DFT results

Task: estimate the TPSS result for magnesium beryllium mercury sulfide (MgBeHg4S6) [Cm].
Answer: volume 24 A^3/atom

Task: estimate the r²SCAN result for the (100) surface plane of zirconium selenide (ZrSe2) [Pca21] (10.0 Å film).
Answer: mean nearest-neighbour distance 2.591 angstrom, separation of the film's two opposite outermost atomic planes 8.985 angstrom and minimum distance between any two atoms 2.462 angstrom